Simulation summary

Calculations on BaCaZnN2 (#107) with HSE yield a mean electron mass of 0.35 electron masses.
With HSE06+D3, we obtain for a two-dimensional (2D) nanosheet of ZnB2C8N8 (#164) (N = 2 layers) a computed smallest direct gap of 6.523 eV.
With GGA-PBEsol, we obtain for a neutral vanadium vacancy defect in TiAlV2C4 (#2) (32-atom cell, chemical potentials of the pure elements) a defect formation energy of 7.25 eV.
With vdW-DF2, we obtain for the HfZrCoNi(110) surface (#38) (3.8 Å slab) (remark: doubtful: it includes the strain energy of another functional's geometry) a surface energy of 1.69 J/m².
Calculations on a Zn dopant on an Al site (site 1 of 3) in Pd13Al9 (#164) (site fraction 1/18) with HSE yield a density of states within about 0.4 eV of the Fermi level of 0.245 states/eV per atom.
With HISS, we obtain for Au substituting for Pt in LaPt2PdSi2 (C2/m) (1 in 8) a density of states within about 0.4 eV of the Fermi level of 0.338 states/eV per atom.
With SOGGA, we obtain for CoB (#141) a density of states within about 0.2 eV of the Fermi level of 0.724 states/eV per atom.
With rVV10, we obtain for the B2 ScIr(110) surface (#221) (9.0 Å slab) (remark: doubtful: it includes the strain energy of another functional's geometry) a surface energy of 1.96 J/m².
With HSE, we obtain for FeCo2 (#164) a largest spin moment on one atom of 3.345 μB.
Calculations on the V2CrMn(110) surface (#225) (4.0 Å slab) with r²SCAN yield a surface energy of 3.30 J/m².
With r²SCAN, we obtain for the (110) surface of Ti2Pd2InBi (I-42d) (8.8 Å film) a computed band gap of 0.00 eV.
Calculations on TiPdNiAl (#216) with GGA-PBEsol yield a density of states within about 0.2 eV of the Fermi level of 0.854 states/eV per atom, a mean Fermi velocity of 3.081 10⁵ m/s, a shear modulus (Hill average) of 45.66 GPa, a Young's modulus (Hill average) of 126.1 GPa, an elastic constant C11 of 203.4 GPa and an elastic constant C12 of 163.0 GPa.